Computed values

formula	symmetry	system	theory	barrier for electrons from CdTe by HSE06 at the most stable face [eV]	barrier for holes from CdTe by HSE06 at the most stable face [eV]	limiting barrier from CdTe by HSE06 [eV]
Br₆Cd₂Sr(0001) surface	P3̄1m	against: CdTe	band alignment (HSE06, as a correction to r²SCAN+rVV10)	0.30	2.35	0.30
Cu₂PbS₄Si(110) surface	Pmn2₁	against: CdTe	band alignment (HSE06, as a correction to r²SCAN+rVV10)	1.36	-0.78	-0.78